DFT results

We ran HISS+SOC on Rb2Ca2SbBi (P4mm, No. 99) and found that its atomic volume is 42.2 A^3/atom.
When MgTl2SiTe4 (I-42m, No. 121) (+1.5% uniaxial deformation along [100]) is calculated with AM05, the calculated minimum direct band gap is 0.573 eV.
We ran r²SCAN on Sc3GaO6 (R-3, No. 148) and found that its ρ_calc is 4.393 g/cm³, its average nearest-neighbor distance ⟨dNN⟩ is 2.003 angstrom, its cell parameter a is 8.773 angstrom, its unit-cell edge length c is 10.23 angstrom and its average distance d_avg from Ga to the 6 nearest atoms is 1.984 angstrom.
When SrYIn4 (I-4m2, No. 119) is calculated with SevenNet-0 (machine-learned potential), the lowest zone-center optical phonon frequency (negative if imaginary) is -38.47 1/cm.
When LaGaSe2 (P21, No. 4) is calculated with r²SCAN, the lowest zone-center optical phonon frequency (negative if imaginary) is 60.58 1/cm.
When Ti3VRh2Pt2 (Fmmm, No. 69) is calculated with MACE-MPA-0 (machine-learned potential) (remark: not the ground state), the bulk modulus K is 193 GPa.
We ran HSE on InAl3P3Sb (P3m1, No. 156) (keeping the GaAl3P3Sb lattice) and found that its calculated VBM–CBM gap is 0.91 eV.
When Ta2CoRu5 (I4/mmm) (at 6 GPa) is calculated with HSE, the calculated VBM–CBM gap is 0.00 eV.
We ran r²SCAN on Pt2AgCu (P4mm) and found that its atomic volume is 14.8 A^3/atom.
When ScHf2N3 (Immm, No. 71) is calculated with r²SCAN, the atomic volume is 11.5 A^3/atom.
We ran TM on HfZr3C (Pm-3m, No. 221) (keeping the HfZr3O lattice) and found that its DOS within ~0.2 eV of EF is 1.093 states/eV per atom.
When Zr3Cu2AuAl3 (P-62m, No. 189) is calculated with GGA-PBEsol, the lowest zone-center optical phonon frequency (negative if imaginary) is 108.4 1/cm.
We ran GGA-PBEsol on Ga2SiTe (I-42d, No. 122) and found that its elastic-constant Debye temperature TD is 291.6 K.
We ran HSE on LaYSbN2 (I4mm, No. 107) and found that its DOS within ~0.2 eV of EF is 0.482 states/eV per atom.
We ran r²SCAN on NaNO3 (R-3c, No. 167) (keeping the AgNO3 lattice) and found that its calculated minimum direct band gap is 3.882 eV.
When PdCu (C2/m, No. 12) (keeping the PdAu lattice) is calculated with r²SCAN, the DOS within ~0.2 eV of EF is 0.554 states/eV per atom and the avg. Fermi velocity vF is 4.326 10⁵ m/s.
When Cd4SnTe5 (I4/mmm, No. 139) is calculated with MACE-MPA-0 (machine-learned potential), the polycrystalline shear modulus in the Voigt-Reuss-Hill approximation is 19.10 GPa, the polycrystalline Young's modulus (Hill) is 49.71 GPa, the c11 is 65.61 GPa, the c12 is 32.41 GPa, the c13 is 26.92 GPa and the c33 is 71.78 GPa.
We ran PET-OMAD-S (machine-learned potential) on HfMoB4 (P6/mmm, No. 191) and found that its c44 is 214.7 GPa, its polycrystalline Poisson's ratio ν (Hill average) is 0.211, its speed of sound (longitudinal, polycrystalline) is 7.238 km s⁻¹, its transverse sound velocity vt of the polycrystalline aggregate is 4.382 km s⁻¹ and its elastic-constant Debye temperature TD is 690.4 K.
When LiGaC (F-43m, No. 216) is calculated with SCAN, the E_f is 0.10 eV/atom.
When SiF4 (I-43m, No. 217) (pressurized to 6 GPa) is calculated with r2SCAN+D3(BJ), the atomic volume is 11.7 A^3/atom.
We ran GGA-PBEsol on PtZnSi (P4/nmm, No. 129) and found that its E_f is -0.47 eV/atom.
When TiCoNiZn (F222, No. 22) is calculated with optPBE-vdW (remark: doubtful: the average over energy may be far from the value at the Fermi level itself, and can even change the other way), the DOS within ~0.4 eV of EF is 0.610 states/eV per atom.
When MgCd2HgO4 (Cmmm, No. 65) is calculated with TASK (remark: doubtful), the hole eff. mass (directional harmonic avg.) is 0.806 m0.
We ran GGA-PBEsol on Rb4AuI3 (Cmmm, No. 65) (pressurized to 6 GPa) and found that its atomic volume is 34.8 A^3/atom.